Calculated properties

| compound | case | theory | remark | Bader charge of Ru in the initial state of the migration [e] | total magnetisation at the starting point of the migration path [Bohr magnetons] | distance between Ru and the closest neighboring atom in the initial configuration for migration [Å] | E_strain of the glass (initial state of migration) [eV] |
|---|---|---|---|---|---|---|---|
| an extra Ru atom in amorphous Nb2O5 | charge +3, mean over cells | DFT (r2SCAN) | a learned potential made the glass | 1.60 | 1 | 1.96 | 3.55 |